Computed values

| Formula | Space group | Functional | Remark | Magnetic moment [μB per atom] |
|---|---|---|---|---|
| lithium hexafluoroantimonate(V) (LiSbF$_6$) | #148 | r2SCAN+rVV10 | - | 0.00 |
| AuNbS2 | P63/mmc | r2SCAN | - | 0.00 |
| MgGa$_2$Br$_8$ (magnesium gallium bromide) | #147 | r2SCAN+rVV10 | - | 0.00 |
| Pb(NO3)F | Amm2 | r2SCAN+rVV10 | - | 0.00 |
| KCrSnS4 | Pm | r2SCAN+rVV10 | - | 0.00 |
| P2-sodium cobalt oxide | #194 | r2SCAN+U | - | 0.00 |
| Ta2Ni3Se8 | Pbam | r2SCAN | - | 0.00 |
| AgCu$_5$S$_4$ (silver copper sulfide) | #81 | r2SCAN | the magnetic order is undecided | 0.11 |
| BeSnO$_3$ (beryllium tin oxide) | #167 | HSE06 | - | 0.00 |
| Sc-Fe-Co-Sn compound ScFeCoSn | #216 | r2SCAN | - | 0.00 |
| Na-Ba-Tl compound Na$_3$BaTl$_2$ | #191 | PBEsol | - | 0.00 |
| PdLi$_3$HF$_2$ | #187 | r2SCAN | - | 0.00 |